r2SCAN0 run on Al16Hf7GeO40 (Pmm2) finished: total magnetic moment per atom = 0.00 μ_B/atom
r2SCAN run on Co5Ni3 (Cmmm) finished: total magnetic moment per atom = 1.42 μ_B/atom
HSE06+D3 run on BaIn2SiTeS5 (P31) finished: total magnetic moment per atom = 0.00 μ_B/atom
r2SCAN run on BaSr3Mn2Ti2O12 (P-4m2) finished: total magnetic moment per atom = 0.00 μ_B/atom
PBEsol run on Pd2IrO6 (P42/mnm) (remark: the magnetic order is undecided) finished: total magnetic moment per atom = 0.00 μ_B/atom
HSE06 run on Mg3TeO6 (Ia-3) finished: total magnetic moment per atom = 0.00 μ_B/atom
PBEsol run on Sc3SiB6 (Pmma) finished: total magnetic moment per atom = 0.00 μ_B/atom
r2SCAN run on CdS2 (P-421m) finished: total magnetic moment per atom = 0.00 μ_B/atom